| Formula | Symmetry | System | experiment | Theory | Remark | Result |
|---|---|---|---|---|---|---|
| CuBO2(110) | I-42d | film thickness 6.1 Å | - | r²SCAN | - | ionization potential 5.25 eV |
| Co3Pt3Ni2 | Immm | - | - | EAM (force field) | - | volume 12.2 Å³ per atom |
| Ta2CN | P-6m2 | Si-for-C substitution, site fraction 1/8 | - | PET-OMAD-S (machine-learned potential) | - | substitution energy 2.91 eV |
| Pd2Ni6N | - | (111) film, around 8 Å in thickness, indices relative to the ordered structure's axes, outermost Ni exchanged for V | - | HSEsol | - | calculated band gap 0.00 eV |
| TlCrO2Cl2 | Pmm2 | sheet, 1-layer slab | - | vdW-DF2 | - | cleavage energy 0.22 J/m² |
| Mg3Au2In | P4/mmm | - | - | r2SCAN+D4 | - | calculated band gap 0.00 eV |
| OsSbTe(100) | P2_1/c | film thickness 12.1 Å | - | optB88-vdW | - | ionization potential 4.81 eV |
| Mg2CdZn5O8 | P3m1 | neutral Zn vacancy (site 1 of 5), 64-atom supercell | - | DD-r2SCANH | - | calculated gap between filled and empty levels 1.617 eV; net spin moment of the cell 2 μB; largest spin moment on one atom 0.573 μB |
| ZrPd2Cu(100) | Pmmn | film thickness 4.6 Å | - | EAM (force field) | - | surface energy 1.76 J/m² |
| AuGaSe2 | Pna21 | (010) surface, 8.5 Å film | - | v2-sregTM | - | electron affinity 3.65 eV |
| BaMgAu2Zn2 | P-3m1 | - | - | PET-OMAD-S (machine-learned potential) | - | elastic constant C44 17.79 GPa; Poisson's ratio (Hill average) 0.329; longitudinal speed of sound in a polycrystal 3.218 km/s; transverse speed of sound in a polycrystal 1.623 km/s; elastic Debye temperature 193.8 K |
| BaGa2Ge2 | Cmcm | - | - | PET-MAD-S 1.6 (machine-learned potential) | - | bulk modulus 52 GPa |
| CaNi2(10-10) | P6_3/mmc | film thickness 8.6 Å | - | HSE | - | density of states within about 0.2 eV of the Fermi level 0.583 states/eV per atom |
| lead squarate | I4_1/amd | neutral O interstitial, pure-element reservoirs, 36-atom supercell | - | mBEEF | doubtful: it includes the strain energy of another functional's geometry | defect formation energy 2.45 eV |
| Nb12InAl3 | Pmmm | - | - | r²SCAN | - | density of states within about 0.4 eV of the Fermi level 1.140 states/eV per atom |
| NiCo2Te4 | I4_1/amd | neutral Co-on-Ni antisite defect, 28-atom supercell | - | rMS-RPBEl | - | density of states within about 0.4 eV of the Fermi level 0.496 states/eV per atom |
| TiCu2Al | Fm-3m | - | - | HSE | - | density of states within about 0.4 eV of the Fermi level 0.281 states/eV per atom |
| BaHSI | P6_3mc | neutral H vacancy, pure-element reservoirs, 32-atom supercell | - | r²SCAN | - | defect formation energy 1.60 eV |
| Cd4MgS3Se2 | Cm | - | - | HSE | - | mean distance from Se to its 4 nearest neighbours 2.620 Å |
| Pu2Ni2In(100) | P4/mbm | film thickness 14.2 Å | - | LDA | not the ground state | net moment 2.05 μB per atom |
| ScInSe2 | R-3m | neutral Se vacancy, 28-atom supercell | - | optB88-vdW | - | calculated widest gap near the Fermi level 0.408 eV; calculated gap between filled and empty levels 0.408 eV |
| CdSeO4 | Pmn21 | (100) surface, 13.1 Å film | - | LAK | doubtful: it includes the strain energy of another functional's geometry | surface energy 0.52 J/m² |
| pyrite-type tin dioxide | Pa-3 | Zn-for-Sn substitution, site fraction 1/16 | undoped SnO2 (P42/mnm): band gap = 3.6 eV (bulk) | HSE | - | calculated widest gap near the Fermi level 1.909 eV; calculated gap between filled and empty levels 0.561 eV; net spin moment of the cell 2 μB; largest spin moment on one atom 0.240 μB |
| Ti2NbRh3 | P4/mmm | - | - | GGA-PBEsol | without LO-TO splitting | top optical phonon 288 cm⁻¹ |
| hexagonal YGaO3 | P6_3cm | P-for-Ga substitution, site fraction 1/6 | - | r2SCAN+rVV10 | - | substitution energy 2.55 eV |
| β-yttrium disilicate | C2/m | Sr-for-Y substitution, site fraction 1/6 | - | BEEF-vdW | - | net spin moment of the cell 0.995 μB; largest spin moment on one atom 0.162 μB |
| Ti2MoAl5 | P4/mmm | Zr-for-Ti substitution (site 2 of 2), site fraction 1/8 | - | HSE | - | density of states within about 0.4 eV of the Fermi level 0.394 states/eV per atom |
| Li2ReO3 | R-3c | neutral Li-on-Re antisite defect, 48-atom supercell | - | r2SCAN+D3(BJ) | - | density of states within about 0.4 eV of the Fermi level 0.166 states/eV per atom; spin polarisation near the Fermi level 25.29 %; net spin moment of the cell 11.92 μB; largest spin moment on one atom 1.751 μB |
| neodymium bromide | Cmcm | sheet, 2 layers thick | - | rVV10 | - | mean distance to the nearest neighbour 2.990 Å; height between the outermost atoms 10.66 Å; mean spacing of the layers 6.349 Å |
| CaF2 | Fm-3m | (311) surface, 6.5 Å film | CaF2 (Fm-3m): surface energy = 0.45 J/m² (298 K) | LDA | doubtful: it includes the strain energy of another functional's geometry | surface energy 1.03 J/m² |
| Y4ScS5 | I4/mmm | - | - | r²SCAN | - | density of states within about 0.4 eV of the Fermi level 0.471 states/eV per atom |
| β-Ti3Au | Pm-3n | Cu substituting for Ti, 1 in 24 | - | r²SCAN | - | lattice constant a 5.073 Å; mean distance from the doped site to its 14 nearest neighbours 2.933 Å; change in volume per atom -0.660 % |